Calculated properties

Task: estimate the r2SCAN+rVV10 result for AuSeO3 (P-1) (at 600 K).
Answer: cutoff frequency for 50% of the phonon heat transport 45 cm⁻¹ and cutoff frequency for 90% of the phonon heat transport 203 cm⁻¹

Q: What does HSE06 with spin–orbit coupling give for holes in Li2Ga2GeS6 (Fdd2)?
A: The S at carrier concentration 1e+18 cm⁻³ and T = 300 K is 523 μV K⁻¹, the S at carrier concentration 1e+19 cm⁻³ and T = 300 K is 328 μV K⁻¹, the S at carrier concentration 1e+20 cm⁻³ and T = 300 K is 160 μV K⁻¹ and the S at carrier concentration 1e+21 cm⁻³ and T = 300 K is 75 μV K⁻¹.

Task: estimate the r2SCAN+U and HSE06 result for MnV(P2O7)2 (P1) (remark: signs depend on the cell's orientation).
Answer: piezoelectric modulus e11 0.07 C/m2, piezoelectric modulus e12 0.34 C/m2, piezoelectric modulus e13 0.10 C/m2, piezoelectric modulus e14 -0.02 C/m2, piezoelectric modulus e15 0.16 C/m2 and piezoelectric modulus e16 0.18 C/m2

Q: What does r²SCAN give for CaPdIrO6 (P-31c) (at 600 K)?
A: The grain-interior phonon thermal conductivity parallel to a at 100 nm grain size is 4.8 W m-1 K-1, the intragrain lattice thermal conductivity along b for a grain size of 100 nm is 4.8 W m-1 K-1 and the grain-interior phonon thermal conductivity parallel to c at 100 nm grain size is 1.7 W m-1 K-1.

Q: What does r²SCAN give for Sc3BO6 (Cmc21)?
A: The Raman shift Δν̃ of the most intense peak is 492 cm⁻¹, the strongest Raman peak area as % of total spectral area is 10, the Raman efficiency (strongest line) is 35 ×10⁻⁹ per cm per sr, the Raman scattering efficiency integrated over the whole spectrum is 350 ×10⁻⁹ per cm per sr and the mean optical dielectric constant is 4.25.

Task: estimate the r2SCAN+rVV10 and r2SCAN result for Li2ZnI4 (Pnma).
Answer: average LO phonon energy 30 meV

Q: What does r2SCAN+U give for clinopyroxene CaNiGe2O6 (at 300 K)?
A: The heat-carrier mean free path (median) is 26 nm, the thermal-conductivity-weighted median phonon group velocity is 3.2 km/s and the thermal-conductivity-weighted median phonon lifetime is 8.0 ps.

Q: What does r²SCAN give for rock-salt TaC (Fm-3m) (at 600 K)?
A: The heat-carrier mean free path (median) is 79 nm, the thermal-conductivity-weighted median phonon group velocity is 2.4 km/s and the thermal-conductivity-weighted median phonon lifetime is 28 ps.

Q: What does r²SCAN give for Ho2CuGe4O12 (P-1) (at 300 K)?
A: The cutoff frequency for 50% of the phonon heat transport is 53 cm⁻¹ and the cutoff frequency for 90% of the phonon heat transport is 187 cm⁻¹.

Q: What does r²SCAN give for La2Ti2O7 (P21)?
A: The frequency of the strongest IR mode is 184 cm⁻¹, the absolute infrared intensity of the most intense band is 1740 km/mol, the ΣI_IR is 16231 km/mol and the maximum polar-mode LO frequency ωLO is 823 cm⁻¹.

Task: estimate the r2SCAN with spin–orbit coupling result for p-type carriers in Ca4PtO6 (R-3c) (remark: The holes are so heavy that they may hop rather than move in bands, which the calculation assumes).
Answer: S at carrier concentration 1e+18 cm⁻³ and T = 600 K 813 μV K⁻¹, S at carrier concentration 1e+19 cm⁻³ and T = 600 K 615 μV K⁻¹, S at carrier concentration 1e+20 cm⁻³ and T = 600 K 416 μV K⁻¹ and S at carrier concentration 1e+21 cm⁻³ and T = 600 K 215 μV K⁻¹

Q: What does r2SCAN with spin–orbit coupling give for electrons in the conduction band of SrSi7P10 (P1) (remark: The undoped crystal's own electrons and holes change the coefficient by 10 μV/K or more up to 10¹⁸ per cm³ at 900 K, and the second set's often at heavier doping and lower temperature too. Those values hang on the gap, and on giving electrons and holes the same relaxation time. r2SCAN usually makes a gap too narrow. HSE06 gives these bands a gap of 1.36 eV)?
A: The S at carrier concentration 1e+18 cm⁻³ and T = 900 K is -591 μV K⁻¹, the S at carrier concentration 1e+19 cm⁻³ and T = 900 K is -437 μV K⁻¹, the S at carrier concentration 1e+20 cm⁻³ and T = 900 K is -252 μV K⁻¹ and the S at carrier concentration 1e+21 cm⁻³ and T = 900 K is -102 μV K⁻¹.

Task: estimate the r2SCAN and r2SCAN+rVV10 result for As2Se2S (R3m) (remark: has imaginary modes).
Answer: high-frequency dielectric constant 24.6, refractive index 4.96, birefringence magnitude 1.923, normal-incidence reflectance below the band gap 0.441, electronic polarizability αe 23.5 Å³ per formula unit and maximum polar-mode LO frequency ωLO 300 cm⁻¹
In the lab, As2Se2S (amorphous) shows a refractive index of 2.7 (at 1550 nm).

Q: What does r²SCAN give for lanthanum strontium aluminate (SrLaAlO4) (I4mm)?
A: The powder SHG coefficient is 2.28 pm/V, the maximum SHG coefficient d for parallel pump and harmonic polarizations is 3.39 pm/V and the Miller's delta is 0.084 pm/V.

Task: estimate the HSE result for p-type carriers in DyIr3B2 (P6/mmm).
Answer: S at carrier concentration 1e+18 cm⁻³ and T = 600 K -12 μV K⁻¹, S at carrier concentration 1e+19 cm⁻³ and T = 600 K -12 μV K⁻¹, S at carrier concentration 1e+20 cm⁻³ and T = 600 K -12 μV K⁻¹ and S at carrier concentration 1e+21 cm⁻³ and T = 600 K -12 μV K⁻¹

Q: What does r²SCAN give for CeScS3 (Pnma) (at 600 K)?
A: The force from third-order IFCs as % of that from second-order IFCs at classical thermal displacements is 24, the percentage contribution of four-phonon processes to the scattering of heat-carrying phonons is 22 and the percentage of κ_lat carried by phonon coherences is 30.

Q: What does r²SCAN give for half-Heusler ErAuSn (F-43m)?
A: The total (electronic + ionic) dielectric constant is 20.3.

Q: What does HSE06 with spin–orbit coupling give for holes in Sr2Ta2O7 (Fd-3m)?
A: The S at carrier concentration 1e+18 cm⁻³ and T = 900 K is 797 μV K⁻¹, the S at carrier concentration 1e+19 cm⁻³ and T = 900 K is 599 μV K⁻¹, the S at carrier concentration 1e+20 cm⁻³ and T = 900 K is 400 μV K⁻¹ and the S at carrier concentration 1e+21 cm⁻³ and T = 900 K is 205 μV K⁻¹.

Q: What does r²SCAN give for alunite (KAl3(SO4)2(OH)6)?
A: The average phonon frequency of the K atoms is 148 cm⁻¹, the average phonon frequency of the Al atoms is 420 cm⁻¹, the average phonon frequency of the H atoms is 1721 cm⁻¹, the average phonon frequency of the S atoms is 702 cm⁻¹ and the average phonon frequency of the O atoms is 519 cm⁻¹.

Task: estimate the r²SCAN result for aluminium iodate (Al(IO3)3) (P63) (at 600 K).
Answer: force from third-order IFCs as % of that from second-order IFCs at classical thermal displacements 22, percentage contribution of four-phonon processes to the scattering of heat-carrying phonons 13 and percentage of κ_lat carried by phonon coherences 32

Task: estimate the r2SCAN+rVV10 result for Ca2CuO2Br2 (I4/mmm).
Answer: phonon cutoff frequency 663 cm⁻¹, maximum ωLO(Γ) 662 cm⁻¹, average phonon frequency ⟨ω⟩ 224 cm⁻¹, Debye temperature from the mean phonon frequency 430 K, largest gap in the phonon spectrum 9 cm⁻¹ and zero-point energy 41.7 meV/atom

Task: estimate the r²SCAN result for Cu2MgSiSeS3 (Cm) (at 300 K).
Answer: cutoff frequency for 50% of the phonon heat transport 35 cm⁻¹ and cutoff frequency for 90% of the phonon heat transport 79 cm⁻¹

Task: estimate the r2SCAN+U result for Sr2Mn(OH)6 (P21/c).
Answer: O a-axis RMS displacement at 298 K 0.117 Å, b-axis RMS displacement of O at 298 K 0.110 Å, u_rms,∥c(O, 298 K) 0.115 Å, H a-axis RMS displacement at 298 K 0.166 Å, b-axis RMS displacement of H at 298 K 0.181 Å and u_rms,∥c(H, 298 K) 0.155 Å

Q: What does r2SCAN+rVV10 give for LaAuS2 (Pnnm)?
A: The heat of formation is -1.58 eV atom⁻¹.